GaN(0001) with adsorbed H, reaction GeH4(g) + H* → GeH3* + H2(g) (exchange with a surface group; the molecule's H atom bonds to the surface group's H atom, and the rest of the molecule stays on the surface) at a surface Ga atom, 0.75 ML H coverage, 1.05 nm² surface cell
functional: r²SCAN+rVV10
Bader charge on the reacting Ge atom in the transition state: 0.88 e